DFT results

Task: estimate the GGA-PBEsol result for RhW (Pmma, #51).
Answer: magnetic moment per atom 0.00 Bohr magnetons per atom

Q: What does r2SCAN meta-GGA give for AuMoTa (C2/m, #12)?
A: The bulk elastic modulus is 201 GPa.

Q: What does r2SCAN meta-GGA give for a (112) slab of Al3VZr2 (Cmcm, #63)?
A: The surface energy is 2.03 J/m^2.

Task: estimate the r2SCAN+U+rVV10 result for VTiO4 (C2/m, #12).
Answer: E_f -2.87 eV/atom